Calculations on the gas-phase reaction Mo(MeCp)(CO)2(NO) + NH3 → Mo(NH2)(CO)2(NO) + MeCpH with PBE0-D3(BJ) (remark: not checked against measurements) yield a 298 K reaction enthalpy of 202.5 kJ/mol and an entropy of reaction at 298 K and 1 bar of 53 J/(mol K).